Task: estimate the rev-vdW-DF2 result for the band of the O-H stretch of hydrogen-bonded OH bonded to Si (the lower in wavenumber of 2 such; one mode per cell) at the reacting site before the step O-SiHCl2* + H2O → O-SiHCl(OH)* + HCl (earlier: SiHCl3 binds at O-H and loses Cl as HCl) on amorphous SiO2 with a surface OH density of 4.1 nm⁻² (1.5 nm² per periodic cell) (remark: such values missed their lab check in r2SCAN+rVV10; one small patch, and a learned potential made the glass).
Answer: harmonic wavenumber 3272 cm-1

Q: What does rev-vdW-DF2 give for the band of the bend of SiH bonded to three Si (2 modes per cell) at the reacting site before the step Si-H* + HfCl4 → Si-Cl* + HfHCl3 on hydrogen-terminated silicon (100)-(2×1) with one hydrogen atom at each end of every dimer (1.2 nm² per periodic cell)?
A: The harmonic wavenumber (intensity-weighted mean) is 592 cm-1.